crystal	space group	case	experiment	theory	surface energy per unit area [J/m^2]
beta-Mg2P2O7	-	(11-1) surface plane, terminated by a half layer of O over a half layer of O and P	-	DFT (r2SCAN)	1.11
RbLi6B2O6F	Pnma, no. 62	(031) surface plane, terminated by 2 Li over Rb	-	DFT (r2SCAN)	0.71
C4H14MnN8O6	P-1, no. 2	(121) surface plane, terminated by O over H	-	r2SCAN+rVV10	0.22
MoO3	R3c, no. 161	(11-20) surface plane, terminated by 2 O over O	-	DFT (r2SCAN)	0.61
Rh5Al6	Immm	(011) surface, ending in Al over Rh and Al	-	DFT (r2SCAN)	2.04
D022 InPd3	-	(112) surface plane, terminated by InPd3 over InPd3	-	DFT (r2SCAN)	1.30
SnSb2Te4	R-3m, no. 166	(10-110) surface plane, terminated by Te over Sb	-	r2SCAN+rVV10	0.33
FeTaP	Pnma, no. 62	(210) surface plane, terminated by P over Ta	-	DFT (r2SCAN)	2.41
monoclinic CsHSO4	-	(001) surface plane, terminated by H over O	-	DFT (r2SCAN)	0.13
InPt2Sc2	P4/mbm, no. 127	(110) surface plane, terminated by a half layer of In over Sc	-	DFT (r2SCAN)	1.49
CoFe3	I4/mmm, no. 139	(100) surface plane, terminated by CoFe3 over CoFe3	-	DFT (r2SCAN)	2.63
alpha-Sn	Fd-3m	(110) surface, ending in half a plane of Sn over Sn	Sn (phase not stated): mean surface energy = 0.68 J/m² (at melting point)	DFT (r2SCAN)	0.88
CaBa5Te6	C2/m, no. 12	(10-1) surface plane, terminated by Te over Ba5CaTe4	-	r2SCAN+rVV10	0.38
ZrGeO4	I41/amd, no. 141	(100) surface plane, terminated by O over ZrGeO2	-	DFT (r2SCAN)	0.97
Al4Ga3MgBa2	P-4m2, no. 115	(112) surface plane, terminated by GaAl over Ba2MgGaAl2	-	DFT (r2SCAN)	0.76
fergusonite NbLuO4	C2/c, no. 15	(11-1) surface plane, terminated by O over Lu	-	DFT (r2SCAN)	1.31
InAgTeS	Cc, no. 9	(010) surface plane, terminated by Ag over InTeS	-	r2SCAN+rVV10	0.44
SnYb	P4/mmm, no. 123	(100) surface plane, terminated by a half layer of Sn over Yb	-	DFT (r2SCAN)	0.96
ErLiO2	I41/amd, no. 141	(101) surface plane, terminated by Li over O	-	DFT (r2SCAN)	0.98
CdGa4Sb4Se	R3m	(11-20) surface, ending in CdGa4Sb4Se over CdGa4Sb4Se	-	r2SCAN+rVV10	0.64
CsNaMoO4·2H2O	P212121, no. 19	(010) surface plane, terminated by a half layer of O over H, a half layer of O and MoOH	-	DFT (r2SCAN)	0.36
tetragonal trirutile Ta2CrO6	-	(110) surface plane, terminated by 3 O over Cr2Ta4O6	-	DFT (r2SCAN)	0.94
GeF2	P212121, no. 19	(101) surface plane, terminated by Ge over F	-	r2SCAN+rVV10	0.21
AlF3	Cmcm	(110) surface, ending in half a plane of Al2F2 over 4 F	-	DFT (r2SCAN)	0.64
LaRhSi	P213	(100) surface, ending in Rh over La	-	DFT (r2SCAN)	1.42
NdCl3O12	P63/m, no. 176	(10-11) surface plane, terminated by O (out of 4 O) over O (out of ClO), O (out of ClO), Cl (out of ClO), O, Cl (out of ClO), 3 O (out of 4 O) and O	-	DFT (r2SCAN)	0.20
Ga4Ca3	Immm, no. 71	(103) surface plane, terminated by Ca over Ga	-	DFT (r2SCAN)	0.84
AuCuF5	P-1, no. 2	(011) surface plane, terminated by F over F and CuAuF	-	DFT (r2SCAN)	0.26
Rh3Se8	R-3, no. 148	(11-20) surface plane, terminated by a half layer of RhSe2 over Se	-	DFT (r2SCAN)	0.76
MnAg2GeS4	I-4, no. 82	(110) surface plane, terminated by a half layer of AgMn over S	-	DFT (r2SCAN)	0.59
TaZr5N6	C2/m, no. 12	(131) surface plane, terminated by TaZr5N6 over TaZr5N6	-	DFT (r2SCAN)	1.50
GaNbO4	C2/m	(001) surface, ending in 2 O over Ga	-	DFT (r2SCAN)	0.74